Simulation summary

formula & case & method & remark & shortest adsorbate–surface N–W distance [angstrom] \\
\hline
atomic N adsorbed on W(110), with half a layer of O in threefold hollows (2×1) & coverage 0.88 per nm² & rev-vdW-DF2 & a bond of the surface opens & 1.96 \\